Simulation summary

compound  case  functional  remark  barrier to permeation (highest point of the easiest path through the glass, relative to the free gas) [eV]  barrier to diffusion (highest point of the easiest path through the glass, relative to the lowest site) [eV]  zero-point correction to the barrier to permeation [eV]
compacted amorphous SiO₂  one NH3 molecule, at one cell's bottleneck, in a ring of 8 Si and 8 O atoms, centred 1.74 Å from the nearest atom of the undisturbed glass, closest contact H to O 1.82 Å  r2SCAN+rVV10  not checked against measurements; the glass is a bond-switching model; one of the path's saddles is unconfirmed, so the barrier may be too low; a lower path may be missing  0.93  1.54  0.19